Computed values

Calculations on C3H3Br2Cu2N3 (space group P63mc) with r²SCAN+rVV10 yield a valence-band separation E_v1 − E_v2 of 0.00 eV. Calculations on C3H12BiCl3N6S3 (space group Cc) with r²SCAN+rVV10 yield an electron effective mass m* of 2.20 m0. With r2SCAN, we obtain for cubic Fe4SnP12 (space group Im-3) a magnetic moment of 0.00 μ_B/atom. Calculations on trigonal BaLaAu2Sn2 (space group P-3m1) with r2SCAN yield a closest Au–Sn contact distance of 2.77 Å, a closest La–Au contact distance of 3.32 Å and a closest Ba–Sn contact distance of 3.67 Å.